Compound & Symmetry & System & Theory & Remark & Highest phonon wavenumber at q = 0 (without LO–TO splitting) [cm-1] \\
\hline
YHBr2 & P6_3/mmc, hexagonal & +2.4% equibiaxial strain in (0001), other strain components zero & HSE06+D3 & without LO-TO splitting & 1026 \\